Simulation summary

- Ba5Mg [No. 65]: DFT-LDA (remark: doubtful: it includes the strain energy of another functional's geometry) energy relative to the C2/m structure 15.22 meV/atom